r2SCAN shifted to the HSE06 gap + spin-orbit coupling predicts that AcTc2O8I [P-3m1] has a static refractive index n(0) of 1.99, an optical permittivity ε_opt of 3.94, a RI at 589 nm of 2.32, a long-wavelength Δn of 0.047, a birefringence at 589 nm of 0.043 and an optical absorption edge at 1 μm⁻¹ (direct transitions only) of 2.07 eV.
DFT-r2SCAN gives SrTiPt2Al [I-4m2] a D(EF) of 1.00 per eV per atom.